Computed values

α-quartz SiO2(10-10) with 7.6 vicinal silanols per 100 Å², etch step (*O)SiF3 + HF(g) + HF(g) → *OH + HF(g) + SiF4(g) (HF breaking the last Si-O back bond, with a second HF as the proton's relay; once the site has reacted with 2 HF), 1.31 nm² supercell
functional: rev-vdW-DF2//r2SCAN+rVV10
remark: r2SCAN+rVV10 missed its lab check on barriers; a higher saddle may lie on the way; the saddle covers only a later part of the step
activation barrier (from the adsorbed state): 1.71 eV
transition-state energy (relative to the separated reactants): 0.55 eV